DFT results

reaction Mo((CH3)3CN)2(N(CH3)2)2* → Mo(CH3C(CH2)(CH3)N)((CH3)3CN)(N(CH3)2)2* + H* on Mo(110) precovered with 11.4 Si per nm², cell cross-section 1.75 nm^2 / RPBE//rev-vdW-DF2 / apparent activation energy relative to the gas-phase reactant: 2.57 eV / transition-state energy relative to that on the clean surface, both referenced to the gas phase: 2.06 eV
reaction Ru(EtCp)(dmpd)* → Ru(CH3C(CH)CHC(CH2)CH3)(EtCp)* + H* on Ru(0001) precovered with 7.5 O per nm², 1.59 nm² cell, dmpd: 2,4-dimethylpentadienyl / optB88-vdW//rev-vdW-DF2 (remark: the same calculation in rev-vdW-DF2 missed its lab check on clean surfaces' barriers; any barrier to entering the layer is left out) / apparent activation energy relative to the gas-phase reactant: -0.81 eV
the reaction C2H4* → CH2CH* + H* on Ir(111) precovered with 7.8 CH per nm², 1.03 nm² cell / r2SCAN+rVV10//rev-vdW-DF2 (remark: the same calculation in rev-vdW-DF2 missed its lab check on clean surfaces' barriers; any barrier to entering the layer is left out) / apparent activation energy relative to the gas-phase reactant: -0.75 eV
the reaction SiCl3OCH(CH3)2* → CH3CH(CH3)O* + SiCl3* on Si-terminated C54-TiSi2(111) / RPBE//rev-vdW-DF2 (remark: only an estimate, as no saddle converged) / apparent activation energy relative to the gas-phase reactant: 2.24 eV
reaction Rh(MeCp)(chd)* → Rh(cyclo[CH2CHCHCHCHCH])(MeCp)* + H* on Rh(111), chd: 1,3-cyclohexadiene / RPBE//rev-vdW-DF2 / apparent activation energy relative to the gas-phase reactant: 1.12 eV
the reaction cyclo[CH2CH2CH2CH2CH2]* → cyclo[CH2CH2CH2CH2CH]* + H* on Al-terminated θ-CuAl2(001) / RPBE//rev-vdW-DF2 / apparent activation energy relative to the gas-phase reactant: 1.63 eV
dissociation of SiI3N(C(CH3)(NCH3))(CH3)* into SiI2N(C(CH3)(NCH3))(CH3)* and I* on Ni-terminated δ-Ni2Si(100) (cell axes b < a < c) / r2SCAN+rVV10//rev-vdW-DF2 (remark: the same calculation in rev-vdW-DF2 missed its lab check) / apparent activation energy relative to the gas-phase reactant: -2.00 eV
dissociation of adsorbed Si3H8 into SiH3SiH2SiH2* and H* on Si-terminated CoSi2(111) / r2SCAN+rVV10//rev-vdW-DF2 (remark: the same calculation in rev-vdW-DF2 missed its lab check; the saddle is mainly another motion than the bond's breaking) / apparent activation energy relative to the gas-phase reactant: -0.28 eV
Al–ligand bond scission on Al-terminated Al3Ti(110) (Al(CH3CH(CH3)O)(C2H5)2* → Al(C2H5)2* + CH3CH(CH3)O*) / optB88-vdW//rev-vdW-DF2 (remark: the same calculation in rev-vdW-DF2 missed its lab check; only an estimate, as no saddle converged; a reactant or product has no intact minimum) / apparent activation energy relative to the gas-phase reactant: -1.37 eV
cleavage of iodine from surface-bound SiH3I, with SiH3 and I both staying adsorbed, on tetragonal WSi2(112) terminated by silicon / RPBE//rev-vdW-DF2 / apparent activation energy relative to the gas-phase reactant: 0.34 eV
decomposition of surface-bound Mo(C6H6)2 to surface-bound Mo(C6H6) and C6H6 on silicon-terminated tetragonal MoSi2(112) / RPBE//rev-vdW-DF2 (remark: the path may rise further; only an estimate, as no saddle converged) / apparent activation energy relative to the gas-phase reactant: 2.18 eV
Si3H8(ads) → SiH3SiHSiH3(ads) + H(ads) on TiSi(210) (Si termination, b < c < a setting) / optB88-vdW//rev-vdW-DF2 (remark: the same calculation in rev-vdW-DF2 missed its lab check; it probably has a faster way to split) / apparent activation energy relative to the gas-phase reactant: -1.56 eV
reaction Al(CH3CH(CH2)CH3)2(CH2CHCH2)* → Al(CH3CH(CH2)CH3)(CH2CHCH2)* + CH3CH(CH2)CH3* on Al/Co-terminated CoAl(110) / rev-vdW-DF2 (remark: this method missed its lab check) / apparent activation energy relative to the gas-phase reactant: -2.79 eV
CH3N(CH3)CH2C(CH3)O* → CH3N(CH3)CH2C(CH2)O* + H* on Cu(111) / RPBE//rev-vdW-DF2 / apparent activation energy relative to the gas-phase reactant: 1.74 eV